Computed values

RbSb2 (space group C2/m); r²SCAN+rVV10; Rb root mean square displacement (1D RMSD) at 298 K 0.180 Å; Sb root mean square displacement (1D RMSD) at 298 K 0.151 Å
Tm2CdS4 (space group Fd-3m); r²SCAN; Tm root mean square displacement (1D RMSD) at 298 K 0.096 Å; Cd root mean square displacement (1D RMSD) at 298 K 0.107 Å; S root mean square displacement (1D RMSD) at 298 K 0.096 Å
half-Heusler DyNiBi; r²SCAN; Dy root mean square displacement (1D RMSD) at 298 K 0.074 Å; Ni root mean square displacement (1D RMSD) at 298 K 0.085 Å; Bi root mean square displacement (1D RMSD) at 298 K 0.072 Å
Ba2ScIrO6 (space group Fm-3m); r²SCAN; Ba root mean square displacement (1D RMSD) at 298 K 0.074 Å; Sc root mean square displacement (1D RMSD) at 298 K 0.062 Å; Ir root mean square displacement (1D RMSD) at 298 K 0.048 Å; O root mean square displacement (1D RMSD) at 298 K 0.080 Å
praseodymium formate (space group R3m); r²SCAN; Pr root mean square displacement (1D RMSD) at 298 K 0.076 Å; H root mean square displacement (1D RMSD) at 298 K 0.212 Å; C root mean square displacement (1D RMSD) at 298 K 0.111 Å; O root mean square displacement (1D RMSD) at 298 K 0.118 Å
Sr2CoO2Cl2 (space group I4/mmm); r²SCAN+U; Sr root mean square displacement (1D RMSD) at 298 K 0.089 Å; Co root mean square displacement (1D RMSD) at 298 K 0.081 Å; O root mean square displacement (1D RMSD) at 298 K 0.091 Å; Cl root mean square displacement (1D RMSD) at 298 K 0.107 Å
wurtzite AlP (space group P63mc); r²SCAN; Al root mean square displacement (1D RMSD) at 298 K 0.084 Å; P root mean square displacement (1D RMSD) at 298 K 0.080 Å
Li4Sr3Si2N6 (space group C2/m); r²SCAN; Li root mean square displacement (1D RMSD) at 298 K 0.108 Å; Sr root mean square displacement (1D RMSD) at 298 K 0.097 Å; Si root mean square displacement (1D RMSD) at 298 K 0.062 Å; N root mean square displacement (1D RMSD) at 298 K 0.078 Å
Ca5Si2N6 (space group C2/m); r²SCAN; Ca root mean square displacement (1D RMSD) at 298 K 0.096 Å; Si root mean square displacement (1D RMSD) at 298 K 0.067 Å; N root mean square displacement (1D RMSD) at 298 K 0.084 Å
europium iron arsenide (space group I4/mmm); r²SCAN; Eu root mean square displacement (1D RMSD) at 298 K 0.109 Å; Fe root mean square displacement (1D RMSD) at 298 K 0.097 Å; As root mean square displacement (1D RMSD) at 298 K 0.096 Å
Zr2Ni2InBi (space group I-42d); r²SCAN; Zr root mean square displacement (1D RMSD) at 298 K 0.067 Å; Ni root mean square displacement (1D RMSD) at 298 K 0.071 Å; In root mean square displacement (1D RMSD) at 298 K 0.071 Å; Bi root mean square displacement (1D RMSD) at 298 K 0.067 Å
La4Ge3S12 (space group R3c); r²SCAN; La root mean square displacement (1D RMSD) at 298 K 0.117 Å; Ge root mean square displacement (1D RMSD) at 298 K 0.096 Å; S root mean square displacement (1D RMSD) at 298 K 0.114 Å
MnSc2ZrS6 (space group R3); r²SCAN; Mn root mean square displacement (1D RMSD) at 298 K 0.108 Å; Sc root mean square displacement (1D RMSD) at 298 K 0.091 Å; Zr root mean square displacement (1D RMSD) at 298 K 0.088 Å; S root mean square displacement (1D RMSD) at 298 K 0.093 Å
YAgTe2 (space group P-42_1m); r²SCAN+rVV10; Ag root mean square displacement (1D RMSD) at 298 K 0.160 Å; Y root mean square displacement (1D RMSD) at 298 K 0.108 Å; Te root mean square displacement (1D RMSD) at 298 K 0.110 Å
Na2Mn3Cl8 (space group R-3m); r²SCAN+U; Na root mean square displacement (1D RMSD) at 298 K 0.163 Å; Mn root mean square displacement (1D RMSD) at 298 K 0.133 Å; Cl root mean square displacement (1D RMSD) at 298 K 0.136 Å
In3AlSb4 (space group P-43m); r²SCAN+rVV10; In root mean square displacement (1D RMSD) at 298 K 0.123 Å; Al root mean square displacement (1D RMSD) at 298 K 0.116 Å; Sb root mean square displacement (1D RMSD) at 298 K 0.112 Å
rammelsbergite (nickel diarsenide) (space group Pnnm); r²SCAN; Ni root mean square displacement (1D RMSD) at 298 K 0.067 Å; As root mean square displacement (1D RMSD) at 298 K 0.072 Å
gadolinium zirconate pyrochlore; r²SCAN; Gd root mean square displacement (1D RMSD) at 298 K 0.094 Å; Zr root mean square displacement (1D RMSD) at 298 K 0.062 Å; O root mean square displacement (1D RMSD) at 298 K 0.085 Å
MgCdGe2P4 (space group I-4); r²SCAN; Mg root mean square displacement (1D RMSD) at 298 K 0.108 Å; Cd root mean square displacement (1D RMSD) at 298 K 0.111 Å; Ge root mean square displacement (1D RMSD) at 298 K 0.086 Å; P root mean square displacement (1D RMSD) at 298 K 0.091 Å
RhPS (space group P2_13); r²SCAN; Rh root mean square displacement (1D RMSD) at 298 K 0.050 Å; P root mean square displacement (1D RMSD) at 298 K 0.056 Å; S root mean square displacement (1D RMSD) at 298 K 0.058 Å
Tb3FeAlS7 (space group P6_3); r²SCAN; Tb root mean square displacement (1D RMSD) at 298 K 0.093 Å; Fe root mean square displacement (1D RMSD) at 298 K 0.107 Å; Al root mean square displacement (1D RMSD) at 298 K 0.088 Å; S root mean square displacement (1D RMSD) at 298 K 0.090 Å
CePtIn (space group P-62m); r²SCAN; Ce root mean square displacement (1D RMSD) at 298 K 0.088 Å; Pt root mean square displacement (1D RMSD) at 298 K 0.095 Å; In root mean square displacement (1D RMSD) at 298 K 0.090 Å
Fe6Ge5 (space group C2/m); r²SCAN; Fe root mean square displacement (1D RMSD) at 298 K 0.080 Å; Ge root mean square displacement (1D RMSD) at 298 K 0.080 Å
tetragonal spinel manganese orthotitanate; r²SCAN+U; Mn root mean square displacement (1D RMSD) at 298 K 0.083 Å; Ti root mean square displacement (1D RMSD) at 298 K 0.073 Å; O root mean square displacement (1D RMSD) at 298 K 0.080 Å